* (0001)-oriented crystalline SiO2 (α-quartz) with 9.7 geminal surface hydroxyls per nm², C atom (in C3H10N, which has no bond to the surface; bonded to 3 H and C) of reacted HNEtMe (turned into C3H10N (with H from the slab, with no bond to the surface)), coverage 0.70 per nm²: r2SCAN+rVV10 (remark: other products may be lower) bond length C-H 1.09 Å, bond length C-C 1.52 Å, height above the adsorbate-free surface's top heavy atom 2.4 Å